Calculated properties

[transition-state theory on r²SCAN+rVV10] bare Cu(111) surface, SiH2I2 adsorbed on a full inhibitor layer of aniline (bound by aniline → C6H6N* + ½ H2; 5.4 per nm²), less one molecule per cell,, A = 1.48 nm², P = 10 Pa (remark: not checked against measurements; with estimated vibrations): log10 of the equilibrium site occupancy (fraction of sites) by the intact molecule at 400 °C, neglecting reactions = -11.1